First-principles data

compound & symmetry & method & calculated E_g (direct) [eV] \\
\hline
monoclinic Mg2O8Sn3 & C2/m & LDA & 2.624 \\